Simulation summary

Calculations on CdZn3Se4 (space group P-43m, cubic) with DFT-r2SCAN yield a net moment of 0.0 μB per atom. Calculations on ZnMnTe2 (space group P-4m2) with r2SCAN+rVV10 yield a net moment of 0.0 μB per atom. With DFT-r2SCAN, we obtain for CaTa2N4 (space group Ama2) a net moment of 0.0 μB per atom. With DFT-r2SCAN, we obtain for Ba3Ga3As (space group Imm2, orthorhombic) a net moment of 0.0 μB per atom. With DFT-r2SCAN, we obtain for TiV2C (space group Cmmm, orthorhombic) a net moment of 0.0 μB per atom. With DFT-r2SCAN, we obtain for Ba2ZnO3 (space group C2/c) a net moment of 0.0 μB per atom. With DFT-HSE06, we obtain for Sr3AlN3 (space group P63/m) a net moment of 0.0 μB per atom. With r2SCAN+rVV10, we obtain for BaPb2Bi2 (space group R-3m) a net moment of 0.0 μB per atom. Calculations on Bi4SeS2 (space group R-3m) with DFT (LDA) yield a net moment of 0.0 μB per atom. Calculations on Cu2ZnSiTe4 (space group Pmn21, orthorhombic) with HSE06+D3 yield a net moment of 0.0 μB per atom. With r2SCAN+D4, we obtain for HfS2I2 (space group C2/m, monoclinic) a net moment of 0.0 μB per atom. Calculations on Sc9Al3N2 (space group P-3m1, trigonal) with DFT-r2SCAN (remark: the magnetic order is undecided) yield a net moment of 0.1 μB per atom.